DFT results

Formula & Space group & Method & Formation energy per atom [eV/atom] & observed \\
\hline
vacancy-ordered double perovskite cesium hexachlorotungstate(IV) & Fm-3m & DFT-PBE & -1.40 & formation enthalpy -1446 kJ/mol, or -1.665 eV/atom (298 K, combustion calorimetry) \\
2H-copper gallium oxide & - & MACE-MPA-0 (machine-learned potential) & -1.47 & - \\